First-principles data

When a Zn atom (bonded to 2 Cl, and to 2 O of the surface) of intact adsorbed ZnCl2 on am-InGaZnO4 with a surface OH concentration of 6.9 per nm² (at a coverage of 0.86/nm²) is calculated with PBEsol ΔSCF on r2SCAN+rVV10 geometries (remark: not checked against measurements; one small patch, and a learned potential made the glass; the surface is metastable, as it has a lower form; a bond of the surface opens), the Zn 2p3/2 BE shift from Zn with 2 bonded Cl neighbors in ZnCl2 vapor is -3.76 eV.
We ran PBEsol ΔSCF on r2SCAN+rVV10 geometries on a surface Zn atom (bonded to 3 O, and to O of the adsorbate; 1.4 Å below the adsorbate-free surface's top heavy atom; one of 3 alike) beside the adsorbed product of the step OH* + MeSO3H → O3SMe* + H2O on hydroxylated w-ZnO(0001) with a bridging OH coverage of 5.6 nm⁻² (at a coverage of 0.92/nm²) (remark: its lab check passed, but had no case like this; the slab has an unscreened polarization field; the slab's own field lowers the top's lines by roughly 0.2 eV against the substrate's; the product may have lower forms) and found that its ΔE_B(Zn 2p3/2) relative to the substrate line is 0.60 eV.